Calculated properties

VTaCu6Te8 in P-4m2 | PBEsol | K_0: 36 GPa
Mg6GaSn in P4/mmm | PBEsol | K_0: 45 GPa
CaVB4 in P6/mmm | SevenNet-0 (machine-learned potential) | K_0: 209 GPa
VNb4Ge in Amm2 | PET-MAD-S 1.6 (machine-learned potential) (remark: doubtful: the cell is unstable against strain in DFT) | K_0: 151 GPa